Simulation summary

Ga$_2$AlIn$_3$N$_6$ [C2/m, monoclinic]
functional: DFT-PBE
remark: doubtful
static dielectric constant: 50

rock-salt rubidium chloride [Fm-3m, cubic]
functional: DFT-PBEsol
static dielectric constant: 5
experiment: static permittivity = 4.92 (298 K)

Mg3ZnO4 [P-43m]
functional: DFT-PBE
static dielectric constant: 7

Al$_2$InScZn$_2$O$_8$ [C2/m, monoclinic]
functional: DFT-PBEsol
static dielectric constant: 12

MgCdSn2O6 [R3]
functional: DFT-PBEsol
static dielectric constant: 12

Li$_8$PNH$_2$ [I-4, tetragonal]
functional: DFT-PBEsol
static dielectric constant: 26

Al2PAs [R3m]
functional: DFT-PBEsol
static dielectric constant: 11

chalcopyrite magnesium silicon arsenide [I-42d, tetragonal]
functional: DFT-PBEsol
remark: doubtful
static dielectric constant: 13

Sr2HfTiO6 [I4/m]
functional: DFT-PBE
static dielectric constant: 76
experiment: SrHf0.5Ti0.5O3 (alloy): static permittivity = 62.8 (epitaxial film, grown at 750 °C)

rutile zinc(II) fluoride [P4$_2$/mnm, tetragonal]
functional: r2SCAN+D4
static dielectric constant: 7

ZrSiC$_2$ [P6$_3$mc, hexagonal]
functional: DFT-PBEsol
remark: doubtful
static dielectric constant: 26

Y$_3$Na$_3$Se$_5$S [Cm, monoclinic]
functional: DFT-PBEsol
static dielectric constant: 14

Sr2HfZrO6 [P4/mcc]
functional: DFT-PBEsol
static dielectric constant: 42

ScInSi2O7 [C2]
functional: DFT-PBE
static dielectric constant: 10

AlCoLi$_2$O$_4$ [C2/m, monoclinic]
functional: DFT-PBEsol
remark: doubtful
static dielectric constant: 13

Nb$_4$Li$_3$NaO$_{12}$ [C2, monoclinic]
functional: DFT-PBEsol
static dielectric constant: 19